Computed values

Crystal  Symmetry  System  Functional  Remark  Result
H₂* + Cl* → HCl* + H* on Si-terminated HfSi(210) (axes b < c < a)  -  -  RPBE//rev-vdW-DF2  freeing the products takes more than this barrier; a reactant or product has no intact minimum  activation barrier with respect to the separately adsorbed reactants 1.55 eV
Ga3AlP4  P-43m  C on Al's site, an ordered alloy  G0W0@r2SCAN + r2SCAN relaxation energies  a charge may not be stable; not converged with the cell's size; not checked against measurements  transition level ε(+1/0) measured from the VBM 1.64 eV; transition level ε(0/-1) measured from the VBM 1.63 eV
aminated monoclinic HfO2(001), with 3.8 bridging NH2 and 3.8 bridging OH per nm², then modified (added HF: 5.7 per nm²)  -  recoil ejection of NH3 from the surface, kick along the outward normal to the group NH3 as a whole, which has no covalent bonds to the surface and whose N lies 0.73 Å below the highest atom, 1.06 nm² cell at 0 K, one trajectory after a recoil of 0.6074 eV  r2SCAN molecular dynamics  -  restoring force on the NH₃ group at t = 20.8 fs 0.36 eV/Å; restoring force on the NH₃ group at t = 44.8 fs 0.32 eV/Å; restoring force on the NH₃ group at t = 74.8 fs 0.15 eV/Å; restoring force on the NH₃ group at t = 113.8 fs 0.11 eV/Å
amorphous In-Zn-O with In:Zn = 2:1  -  In atom (bonded to 6 O; 3.85 Å from the defect) at an O vacancy holding one H (charge -1; as H on metal; the missing O was bonded to 2 In and 1 Zn; nearest metals In at 1.4 Å, In at 2.0 Å, Zn at 3.1 Å, Zn at 3.2 Å and In at 3.7 Å)  LAK on r2SCAN geometries  such values missed their lab check, which had only other elements; a learned potential made the glass; metals trap two of the electrons, and in HSE06 such forms are almost never as stable as charge +1; includes a lasting rearrangement of the glass  indium-115 quadrupolar coupling C_Q -101 MHz
baddeleyite (ZrO₂)  -  Al_{Zr}-V_{O} associate, charge 0, spin 1/2, on the O site with 3 Zr at a mean 2.09 Å, about C1 symmetry, nucleus: Zr with 6 O at 2.04 to 2.29 Å, 3.45 Å from the atom with the most spin  HSE06  hardly checked against measurements for such a metal; the orbital term is left out, and may be large; the isotropic part lacks core polarization  b(⁹¹Zr) (axial hf coupling, A∥ = a + 2b) -11.2 MHz
hexagonal La₂O₃  #164  Ni_{La} defect, spin state with total moment 3 μB for defect charge 0 and 2 μB for defect charge -1  HSE06  the carrier changes its orbital on the way; from an extrapolated curve; such barriers missed their lab check, and real ones can be far lower  classical thermal barrier for electron capture from the 1D configuration-coordinate model, starting charge state 0 1.07 eV
Ge(110) terminated with one H per outermost Ge atom  -  etch step (*Ge)(*GeH)2GeI + I2(g) → (*Ge)(*GeH)GeI2 + *GeHI (I2 breaking the Ge-Ge chain bond), surface unit cell of 1.36 nm²  rev-vdW-DF2//r2SCAN+rVV10  not checked against measurements; a ligand bridges two atoms, which the equation doesn't show; other bonds change too  energy of the product relative to the separated reactants 0.63 eV
amorphous In-Ga-Zn oxide (In:Ga:Zn = 2:2:1)  -  In atom (bonded to 6 O; 2.71 Å from the defect) at interstitial H (charge +1; as a hydroxyl; nearest metals In at 2.7 Å, Zn at 2.9 Å, In at 3.0 Å, Zn at 3.0 Å and In at 3.0 Å)  r2SCAN  such values missed their lab check, which had only other elements; a learned potential made the glass; includes a lasting rearrangement of the glass  indium-115 quadrupolar coupling C_Q -220 MHz; asymmetry parameter of the nuclear quadrupole interaction 0.36
Si(100)-(2×1), with one NH2 and one H on each dimer, and every NH2 on the same side of the row  -  surface N atom (bonded to 2 H and Si, and to Al of the adsorbate; donating an H bond to N; 0.1 Å below the adsorbate-free surface's top heavy atom) beside intact adsorbed AlMe3, coverage 0.85 per nm²  r2SCAN on r2SCAN+rVV10 geometries  -  ground-state Bader charge of N -1.71 e; q_Bader(N) with the core hole (hole charge included) -1.50 e
gas-phase addition pathway from MoO₂Cl₂ + HF to MoO(OH)Cl₂F  -  -  r2SCAN-D4//ωB97X-D3(BJ)  not checked against measurements  enthalpy change of the reaction at 298 K -28.0 kJ mol⁻¹
wz-GaN:Zn,Hf with 16.7% Zn and 16.7% Hf as percentages of all cation sites  -  +2% biaxially strained (0001) film, disorder represented by a single Ga₃₂Zn₈Hf₈N₄₈ SQS, concerted polarization flip through the flat-layered hexagonal structure  LDA  the same calculation in r2SCAN+rVV10 missed its lab check; real films switch at far lower fields  intrinsic coercive field from the maximum slope of the switching path, forward 24.5 MV/cm; backward-switching intrinsic Ec, from the steepest gradient of the energy–polarization path 24.4 MV/cm
non-crystalline InGaZnO₄ formed by cooling at 270 kelvin per picosecond  -  O atom (bonded to 1 In, 1 Ga and 1 Zn; to 2 Ga and 1 Zn without the defect; 3.00 Å from the defect) at an O vacancy with one H 2.7 Å away (charge -1; as H on metal; the missing O was bonded to 1 In, 1 Ga and 1 Zn; the metals nearest to the vacant site are In at 1.3 Å, Ga at 1.6 Å, Zn at 2.7 Å, In at 3.1 Å and Ga at 3.4 Å)  HSE06 on r2SCAN geometries  such values missed their lab check; a learned potential made the glass; metals trap two of the electrons, and in HSE06 such forms are almost never as stable as charge +1  ¹⁷O NMR quadrupolar coupling parameter C_Q 3.84 MHz
the aqueous cleavage of the Si-N bond of Si(NHSiH3)(NH2)2-NH2 (a cluster model of silicon nitride) by HF with H3PO4  -  3 further explicit waters, etchant at 1 mol/L, its parts already together, associative path  B3LYP-D4/C-PCM  this method missed its lab check; ωB97M-V's Si-N barriers are far below those from measured etch rates  free energy rise between the two structures that determine the ωB97M-V barrier (25 °C) 83.2 kJ mol⁻¹
amorphous Ga-Zn-O with Ga:Zn = 1:2  -  O atom (bonded to 1 Ga and 2 Zn; 3.47 Å from the defect) at an O vacancy (charge 0; the missing O was bonded to 1 Ga and 2 Zn; nearest metals Zn at 1.3 Å, Ga at 1.6 Å, Zn at 1.7 Å, Zn at 3.4 Å and Ga at 3.5 Å)  r2SCAN  such values missed their lab check; a learned potential made the glass  ¹⁷O NMR quadrupolar coupling parameter C_Q 5.12 MHz; asymmetry parameter of the nuclear quadrupole interaction 0.29
Ru  P63/mmc  randomly placed S atoms on Ru sites, 3.1 per 100 lattice sites, atoms at rest, averaged over directions  PBEsol + Kubo-Greenwood  -  ρ0 27.3 μΩ·cm; residual electrical resistivity normalized by defect concentration 8.7 μΩ cm per % of sites
ZrCl₄ on AlN(101̄0) (F on every top Al, H on every top N, one each)  -  1.08 intact molecules per nm²  r2SCAN+rVV10  -  shortest interfacial Zr-F bond, adsorbate Zr to substrate F 2.34 Å; shortest H···Cl hydrogen-bond distance (surface N-H donor) 2.42 Å; largest change in Zr-Cl bond length on adsorption 0.120 Å
HfZrO4  Pc  W on Hf's site next to Y on Hf's site, polar orthorhombic phase, Hf and Zr in alternate (001) planes, charge -1, spin 1, about C1 symmetry, nucleus: Zr with 7 O at 2.04 to 2.31 Å, 3.43 Å from the atom with the most spin  r2SCAN on HSE06 geometries  not checked against measurements  ⁹¹Zr quadrupole coupling constant CQ -19.1 MHz
ZrSiO₄  #141  F_{O}-Hᵢ associate, charge +1, spin 1/2, about C1 symmetry, nucleus: O with 1 Si at 1.61 Å and 2 Zr at 2.20 to 2.23 Å, 2.2 Å from the atom with the most spin  DD-PBE0 on HSE06 geometries  this charge is never the stable one; the sign means little, as η is near 1  CQ(¹⁷O) 2.82 MHz
Ca,Mo co-doped antipolar orthorhombic Pbca HfO₂ with 3.12% Ca and 3.12% Mo on the cation sites  -  no applied stress, one SQS realization with cell contents Hf₃₀CaMoO₆₄  r2SCAN+rVV10  -  effective coordination number of calcium 6.8; average bond distance of Ca to its bonded neighbors 2.297 Å; effective coordination number of hafnium 6.8; average bond distance of Hf to its bonded neighbors 2.132 Å; effective coordination number of molybdenum 6.4; average bond distance of Mo to its bonded neighbors 1.977 Å
amorphous indium gallium zinc oxide with an atomic ratio of In:Ga:Zn = 3:1:1  -  O atom (bonded to 2 In and 1 Ga; 2.80 Å from the defect) at an O vacancy holding one H (charge +1; as H on metal; the missing O was bonded to 3 In and 1 Zn; nearest metals In at 2.1 Å, In at 2.2 Å, Zn at 2.2 Å, In at 2.4 Å and Ga at 2.9 Å)  LAK on r2SCAN geometries  such values missed their lab check; a learned potential made the glass  ¹⁷O NMR quadrupolar coupling parameter C_Q 5.52 MHz
Pt  Fm-3m  free-standing 0.68 nm thick (111) film, 3 atomic layers, with 7.5 F atoms/nm² adsorbed in an ordered layer on the top face, 300 K, current along [1-21]  RPBE on rescaled PBEsol geometries  not checked against measurements  ballistic Landauer conductance per unit width at μ − EF = -0.2 eV 13.5 G₀/nm; ballistic Landauer conductance per unit width at μ − EF = -0.1 eV 14.6 G₀/nm; ballistic Landauer conductance per unit width at μ − EF = +0.1 eV 11.7 G₀/nm; ballistic Landauer conductance per unit width at μ − EF = +0.2 eV 10.5 G₀/nm
SiO₂ over Si₃N₄  -  N atom (bonded to 3 Si at 1.77 to 1.81 Å; 4.6 Å from the defect's centre; 5.2 Å into the amorphous Si3N4 from the other interface) at an N vacancy (charge 0; spin moment 1 μB; 6.2 Å into the amorphous Si3N4 from the interface) in a stack  PBEsol ΔSCF on HSE06 geometries  atoms' shifts narrowly missed their lab check; one small model of the interface; the mean of any spin-split line  change in the same atom's N 1s binding energy on introducing the defect 0.24 eV
HfSiO4  I41/amd  interstitial Mo, in the lowest form on its migration path  r2SCAN  the supercell may bias an open shell's anisotropy; not checked against measurements  lowest principal value of the elastic dipole tensor for q = +2, EF = E_VBM (positive = expansive) 12.5 eV; middle eigenvalue of the elastic dipole tensor, charge state +2, EF at the valence band maximum (positive for lattice expansion) 13.7 eV; P_max(q = +2, EF = E_VBM), largest eigenvalue of the elastic dipole tensor (positive = expansion) 26.8 eV
bare zinc-blende ZnS(110)  -  surface Zn atom (bonded to 3 S, and to O of the adsorbate; 2.0 Å below the adsorbate-free surface's top heavy atom) beside reacted O3 (split into 3 × O (on S and Zn)), at a coverage of 0.82/nm²  HSE06 ΔSCF on r2SCAN+rVV10 geometries  its lab check passed, but had no case like this; its calibration, in a metal, may not carry over; other products may be lower  Zn 2p3/2 core-level binding energy (CLBE, from the surface's pre-adsorption vacuum level, aligned to one measured peak) 1027.47 eV